Calculated properties

compound	space group	system	theory	remark	result
the Σ9 (552)/(-1-12)[1-10] asymmetric tilt grain boundary in bcc Ta	-	-	GGA-PBEsol	not checked against measurements; may depend on the cell's size	work of separation per unit area 4.47 J/m²
rutile TiO2	P42/mnm	Pd_{Ti}, charge +2, spin 1, about Cs symmetry, nucleus: O with 1 Pd at 1.94 Å and 2 Ti at 2.14 to 2.18 Å, with the most spin, mean of 2 alike	HSE	a lower, rearranged state exists	¹⁷O isotropic hyperfine coupling constant -27.5 MHz; axial component of the ¹⁷O hyperfine tensor, (A∥ − A_iso)/2 -61.8 MHz; oxygen-17 quadrupole coupling constant (QCC) -10.9 MHz; quadrupolar asymmetry parameter η_Q 0.82; atomic spin population (Voronoi partitioning) 0.831 electrons; spin-up minus spin-down s occupation in the atom's PAW sphere 0.013 electrons
mercury-doped InP (F-43m) with a dopant concentration of 6.1×10²⁰ atoms/cm³ (3.12% of the indium replaced)	-	ordered doping with neutral centers, lattice parameters constrained to undoped r2SCAN+rVV10 values, excluding spin-orbit coupling	r²SCAN	the same calculation in HSE06 missed its lab check	increase in the optical absorption threshold energy 0.231 eV; m*_h,opt 0.516 m_e; unscreened plasma frequency 1.28 eV
ligand redistribution MoO2Cl2(g) + In(CH3)3(g) → MoO2(CH3)Cl(g) + In(CH3)2Cl(g)	-	-	PBE0-D3(BJ)//ωB97X-D3(BJ)	not checked against measurements	reaction enthalpy ΔH_r (298 K) -43.4 kJ/mol
IrAl	Pm-3m	Os_{Al}	RPBE on r2SCAN geometries	not checked against measurements	solution energy of Os relative to bulk Os and bulk Al 4.53 eV
wurtzite-phase AlN(0001) film with top and bottom CoAl(110) electrodes shorted together	-	8 cation planes thick, CsCl-type CoAl strained to fit the film, abrupt single-domain model, polarized from bottom to top, with one N vacancy in the outermost layer at the top interface, one per 42 Å², neutral cell, planes counted from the interface that the polarization points away from	r2SCAN+rVV10	not checked against measurements	out-of-plane component of the cation–anion relative polar displacement for cation layer 1 0.58 Å; out-of-plane component of the cation–anion relative polar displacement for cation layer 2 0.59 Å; out-of-plane component of the cation–anion relative polar displacement for cation layer 3 0.59 Å; out-of-plane component of the cation–anion relative polar displacement for cation layer 4 0.59 Å; out-of-plane component of the cation–anion relative polar displacement for cation layer 5 0.59 Å; out-of-plane component of the cation–anion relative polar displacement for cation layer 6 0.59 Å
capacitor stack at 0 V (film: wurtzite Zn0.67Mg0.33O (0001), both electrodes: Ti (0001))	-	8 cation layers thick, ordered alloy with zigzag minority-cation chains, hcp Ti strained to match the film, single domain	PBEsol on r2SCAN+rVV10 geometries	the same calculation in r2SCAN+rVV10 missed its lab check; an electrode reconstructed; an interface reacted; a band edge is near the Fermi level in r2SCAN+rVV10, so carriers may spill into the film; includes any change in the interface's bonding	electron barrier change ΔΦ_n upon polarization switching (away from the electrode minus toward it) -0.20 eV
the gas-phase ligand exchange AlH(CH3CH(CH3)O)(CH3) + AlH3 → AlH2(CH3CH(CH3)O) + AlH2(CH3)	-	-	CCSD(T)//ωB97X-D3(BJ)	not checked against measurements	reaction enthalpy ΔH_r (298 K) 3.0 kJ/mol
amorphous gallium-zinc oxide (1:1 Ga:Zn)	-	O atom (bonded to 2 Ga and 2 Zn; 3.47 Å from the defect) at an O vacancy holding two H (charge 0; as two H on metals; the missing O was bonded to 2 Ga and 1 Zn; nearest metals Ga at 1.8 Å, Ga at 1.9 Å, Zn at 2.4 Å, Zn at 2.6 Å and Ga at 3.4 Å)	HSE06 on r2SCAN geometries	such values missed their lab check; a learned potential made the glass; includes a lasting rearrangement of the glass; the sign means little, as η is near 1	C_Q (e²qQ/h) of ¹⁷O 3.15 MHz
vitreous InGaZnO4	-	reaction Ga-O + HCl → Ga-Cl + H-O of one molecule with one Ga-O bond, reaction at Ga in 4-fold O coordination, cleaving a representative 1.84 Å bond to O that is linked to 2 Ga and 1 Zn at 115° and 122° to the cleaved bond	r2SCAN+rVV10	this method missed its lab check on reaction energies; a learned potential made the glass; other bonds change too; the search is unsure in glasses with a metal; the molecule falls apart with no barrier; the attacked bond doesn't fully break; includes a lasting rearrangement of the glass	G(products) − G(reactants) at 25 °C with each gas at 1 bar 1.61 eV; G(products) − G(reactants) at 400 °C with each gas at 1 bar 2.23 eV; G(products) − G(reactants) at 900 °C with each gas at 1 bar 3.04 eV
m-HfO2	-	S_{O}-In_{Hf} pair, q = 0, S = 1/2, 3-fold coordinated O site with a mean Hf–O distance of 2.08 Å, approximate C1 symmetry	PBEsol on HSE06 geometries	this charge is never the stable one	total hafnium spin population 0.03 electrons; total indium spin population 0.01 electrons; total oxygen spin population 0.52 electrons; total sulfur spin population 0.44 electrons
low quartz (SiO2)	-	Ir_{i}, charge 0, spin 1/2, about C1 symmetry, nucleus: Ir with 2 O at 1.97 to 2.11 Å and 1 Si at 2.25 Å, part of the defect and with the most spin	r2SCAN on HSE06 geometries	-	atomic spin population (Voronoi partitioning) 0.874 electrons
HCN* → CN* + H* on the Al-terminated NiAl(100) surface	-	-	optB88-vdW//rev-vdW-DF2	the same calculation in rev-vdW-DF2 missed its lab check	E_a from the adsorbed reactant 1.26 eV; E_a,app (from the gas-phase reactant) -1.26 eV
theta-Al2O3	-	H_{i}-N_{O} pair, ground-state structure at each charge state q	HSE	the pair may not be bound; not checked against measurements	defect relaxation volume in charge state +2 at E_F = E_VBM 6.7 Å3; relaxation volume (charge state +2, electron reservoir at the CBM) 21.3 Å3; linear strain dependence of the formation energy under in-plane biaxial tension on (001), defect charge +2, Fermi level pinned at the valence band edge -297 meV/%; dE_f/dε (uniaxial stress ∥ [100], tensile ε > 0, q = +2, E_F = E_VBM) -156 meV/%
reaction Al(acac)(CH3)* → Al(acac)* + CH3* on Al/Ru-terminated RuAl(110)	-	acac: acetylacetonate	RPBE//rev-vdW-DF2	the top lies below the separated reactants or products	E_a from the adsorbed reactant -0.46 eV
amorphous indium-gallium oxide (3:1 In:Ga)	-	H atom (neighbours In at 1.87 Å (which has 4 O), In at 2.03 Å (5 O); nearest O at 2.46 and 2.52 Å) at interstitial H (charge -1; as H on metal; nearest metals In at 1.9 Å, In at 2.0 Å, Ga at 2.7 Å, In at 3.2 Å and In at 3.2 Å)	LAK on r2SCAN geometries	such values missed their lab check, which had only other elements; a learned potential made the glass; usually not the lowest form at this charge; includes a lasting rearrangement of the glass	electric quadrupole coupling constant C_Q of the ²H nucleus 0.041 MHz; η_Q 0.53